DFT results

Q: What does OFR2 give for La4AgS7 (#12) (+2.4% biaxial strain in the (010) plane) (remark: doubtful: a missing or small moment may come from starting with too little spin, or none)?
A: The mean density of states in a window of roughly ±0.4 eV centred on EF is 0.066 states/eV per atom.

Task: estimate the r²SCAN+rVV10 result for FePt3Ni2 (#2) (P-1 order).
Answer: mean density of states in a window of roughly ±0.4 eV centred on EF 0.766 states/eV per atom, spin polarization near the Fermi level -55.90 % and highest spin magnetic moment among all atomic sites 3.390 Bohr magnetons

Task: estimate the DFT-PBEsol result for NpSn3 (#123).
Answer: mean density of states in a window of roughly ±0.4 eV centred on EF 1.775 states/eV per atom and highest spin magnetic moment among all atomic sites 3.664 Bohr magnetons
In experiments on NpSn3 (AuCu3 type, Pm-3m), the ordered moment is 0.3 μB (for Np, Mössbauer resonance).

Q: What does DFT (LDA) give for KUCuTe3 (#63)?
A: The mean density of states in a window of roughly ±0.4 eV centred on EF is 1.173 states/eV per atom, the spin polarization near the Fermi level is 97.95 % and the highest spin magnetic moment among all atomic sites is 1.957 Bohr magnetons.

Task: estimate the rev-vdW-DF2 result for AlBNSb (#156) (at 2 GPa).
Answer: mean density of states in a window of roughly ±0.4 eV centred on EF 0.157 states/eV per atom

Task: estimate the rMGGAC result for Zr4Ir4Si3Ge (#6) (-4.5% uniaxial strain along [100]).
Answer: mean density of states in a window of roughly ±0.4 eV centred on EF 0.515 states/eV per atom

Task: estimate the optB88-vdW result for ordered Hf0.5Ti1.5Sn (#164) (P-3m1 order with 43% unlike pairs).
Answer: mean density of states in a window of roughly ±0.4 eV centred on EF 0.929 states/eV per atom

Task: estimate the AM05 result for Fe2NiZnC (#123) (spins up-up-down).
Answer: mean density of states in a window of roughly ±0.4 eV centred on EF 0.840 states/eV per atom, spin polarization near the Fermi level -15.99 %, highest spin magnetic moment among all atomic sites 1.452 Bohr magnetons and energy relative to the FM-initialized state 11.51 meV per Fe atom